Within r2SCAN meta-GGA, the (001) surface of Sr2PtHfO6 (space group P21/c) (ending in Sr2O2 over 2 O, from the bulk band edges) is found to have an electron affinity of 1.07 eV.

Within HSE06 hybrid DFT, the Nd2Te3(100) surface (space group Pnma) (terminated by Te over Nd and Te, from the bulk band edges) (remark: 4f levels left out) is found to have an electron affinity of 4.81 eV.

the V4NiS8(20-1) surface (space group C2/m) (terminated by a half layer of Ni over S, 2 S, S and V, from the bulk band edges) was studied in r2SCAN meta-GGA, where its electron affinity equals 5.22 eV.

the cubic perovskite HfSrO3(100) surface (terminated by HfO2 over SrO, from the bulk band edges) was studied in HSE06 hybrid DFT, where its electron affinity equals 0.42 eV.

Within r2SCAN+U, the double perovskite MoMnSr2O6(001) surface (space group P21/c) (terminated by O over 2 Sr, from the bulk band edges) is found to have an electron affinity of 1.74 eV.

The (10-1) surface of C24H28B2CaN16O2 (space group P-1) (ending in H over H and HN, from the bulk band edges) was studied in HSE06 hybrid DFT, where its electron affinity equals 0.92 eV.

The (10-11) surface of CsNiF3 (space group R-3m) (ending in half a plane of CsF over Cs, from the bulk band edges) was studied in r2SCAN+U, where its electron affinity equals 1.13 eV.

The (021) surface of Cu2SiTe3 (space group Cc) (ending in Te over Cu, Te and Si, from the bulk band edges) was studied in HSE06 hybrid DFT, where its electron affinity equals 3.67 eV.

Within HSE06 hybrid DFT, the Ca2BaTe3(10-11) surface (space group P-3m1) (terminated by a half layer of Ba over Te, from the bulk band edges) is found to have an electron affinity of 2.23 eV.

Within r2SCAN meta-GGA, the SnBaF6(01-12) surface (space group R-3) (terminated by F over F, from the bulk band edges) is found to have an electron affinity of 3.60 eV.

Within HSE06 hybrid DFT, the Ga2Cu2Te3Se(11-1) surface (space group C2) (terminated by GaTe over CuTe, from the bulk band edges) is found to have an electron affinity of 3.94 eV.

Within HSE06 hybrid DFT, the (011) surface of Sr2SiS4 (space group P21/m) (ending in SrS over S, from the bulk band edges) is found to have an electron affinity of 1.80 eV.

Within r2SCAN meta-GGA, the ZrP2O7(100) surface (space group Pa-3) (terminated by O over P, from the bulk band edges) is found to have an electron affinity of 4.56 eV.

Within HSE06 hybrid DFT, the BaSe2(111) surface (space group C2/c) (terminated by Se over Ba, Se and Se, from the bulk band edges) is found to have an electron affinity of 3.41 eV.

the ZnSr2F6(011) surface (space group Cmce) (terminated by ZnF2 (out of Zn2F6) over a half layer of Sr, 3 F, a half layer of Sr and Zn2F6, from the bulk band edges) was studied in r2SCAN meta-GGA, where its electron affinity equals 1.13 eV.

Within HSE06 hybrid DFT, the ZnCN2(100) surface (space group I-42d) (terminated by Zn over CN2, from the bulk band edges) is found to have an electron affinity of 1.86 eV.

the PdSrF4(100) surface (space group I4/mcm) (terminated by 2 F over SrPd, from the bulk band edges) was studied in r2SCAN meta-GGA, where its electron affinity equals 4.86 eV.

Within HSE06 hybrid DFT, the CuY2BaO5(001) surface (space group Pnma) (terminated by Cu over 2 O, from the bulk band edges) is found to have an electron affinity of 1.38 eV.

Within r2SCAN meta-GGA, the WCu2O4(010) surface (space group P-1) (terminated by a half layer of O over a half layer of O and CuW, from the bulk band edges) is found to have an electron affinity of 4.69 eV.

Within r2SCAN meta-GGA, the (210) surface of rock-salt SrO (space group Fm-3m) (ending in SrO over SrO, from the bulk band edges) is found to have an electron affinity of 0.18 eV. Experiment gives SrO (Fm-3m) an electron affinity of 1 eV.

Within HSE06 hybrid DFT, the NbInO4(010) surface (space group C2/m) (terminated by NbInO4 over NbInO4, from the bulk band edges) is found to have an electron affinity of 2.70 eV.

Within r2SCAN meta-GGA, the Si2BP(001) surface (space group I-42d) (terminated by 2 Si over BP, from the bulk band edges) is found to have an electron affinity of 4.63 eV.

the Al2BeSiN4(110) surface (space group I-42m) (terminated by Al2N2 over BeSiN2, from the bulk band edges) was studied in r2SCAN meta-GGA, where its electron affinity equals 1.98 eV.

the VBa3O5(101) surface (space group I4/mcm) (terminated by a half layer of O over O and Ba, from the bulk band edges) was studied in r2SCAN+U, where its electron affinity equals 1.52 eV.

Within HSE06 hybrid DFT, the Y3NaSiS7(10-10) surface (space group P63) (terminated by a half layer of Na over S, from the bulk band edges) is found to have an electron affinity of 1.51 eV.

the CoSm2BaO5(011) surface (space group Immm) (terminated by a half layer of Ba over O, from the bulk band edges) was studied in HSE06 hybrid DFT (remark: 4f levels left out), where its electron affinity equals 0.17 eV.

the ZnCdTe2(31-3) surface (space group Cm) (terminated by ZnCdTe2 over ZnCdTe2, from the bulk band edges) was studied in r2SCAN+rVV10, where its electron affinity equals 3.97 eV.

Within r2SCAN+rVV10, the DyLiRb2Br6(110) surface (space group Fm-3m) (terminated by a half layer of Br over Rb2LiDyBr2, from the bulk band edges) (remark: 4f levels left out) is found to have an electron affinity of 2.65 eV.

The (01-11) surface of Yb2O2(CN2) (space group P-3m1) (ending in O over N, from the bulk band edges) was studied in HSE06 hybrid DFT, where its electron affinity equals 2.55 eV.

Within r2SCAN meta-GGA, the RhBa4O6(02-21) surface (space group R-3c) (terminated by a half layer of Ba2Rh over O, from the bulk band edges) is found to have an electron affinity of 2.37 eV.

The (311) surface of half-Heusler YAuSn (space group F-43m) (ending in half a plane of Au over Y, from the bulk band edges) was studied in HSE06 hybrid DFT, where its electron affinity equals 2.87 eV.

Within r2SCAN+rVV10, the Nb2Tl4S11(001) surface (space group P-1) (terminated by Tl over S, from the bulk band edges) is found to have an electron affinity of 3.86 eV.